DFT results

transition-state theory on HSE06-D3(BJ)//r2SCAN+rVV10 run on amorphous Al2O3 with 7.2×10¹⁴ OH/cm², bis(ethylcyclopentadienyl)ruthenium adsorbed on a full inhibitor layer of bis(dimethylamino)dimethylsilane (bound by SiMe2(NMe2)2 + H* → SiC4H12N* + C2H7N; 1.8 per nm²), 1.11 nm² cell, gas at 10 Pa (remark: not checked against measurements; one patch of a glass that a learned potential made; the slab has a lower form; with estimated vibrations) finished: log10 θeq of the intact molecule at 250 °C, neglecting reactions = -7.8
HSE06 on r2SCAN geometries run on amorphous In-Ga-Zn-O (In:Ga:Zn = 1:3:2), O atom (bonded to 2 Ga and 1 Zn; 3.56 Å from the defect) at an O vacancy holding one H (charge +1; as H on metal; the missing O was bonded to 1 In, 1 Ga and 2 Zn; nearest metals Ga at 1.8 Å, Zn at 1.9 Å, In at 2.4 Å, Zn at 2.6 Å and Ga at 3.6 Å) (remark: such values missed their lab check; a learned potential made the glass) finished: ¹⁷O NMR quadrupolar coupling parameter C_Q = 5.95 MHz
LC-ωPBE-D3(BJ)/SMD//B3LYP-D4 run on cleavage of the B–F bond of [B(OH)3-F]⁻ by OH⁻ in water, 3 further explicit waters, etchant at 1 mol/L, dissociative path (remark: this method missed its lab check; continuum solvation is poor at so high a charge) finished: Gibbs free energy of activation ΔG‡ at 25 °C for the greatest climb from the reactants or any previously reached minimum = 66.2 kJ mol⁻¹, log10 of the Eyring rate constant per bond (s⁻¹) at 25 °C and 1 M etchant = 1.2
r2SCAN+rVV10//rev-vdW-DF2 run on reaction RuCl2(CO)3(g) + 1/2 N2H4(g) → Ru(s) + 3 CO(g) + 1/2 N2(g) + 2 HCl(g) (remark: this method missed its lab check, putting depositions too far uphill) finished: electronic energy change of the reaction, ΔE = 2.40 eV, free energy change of the reaction at 200 °C, 1 bar of each gas = -0.59 eV, free energy change of the reaction at 300 °C, 1 bar of each gas = -1.13 eV, free energy change of the reaction at 400 °C, 1 bar of each gas = -1.66 eV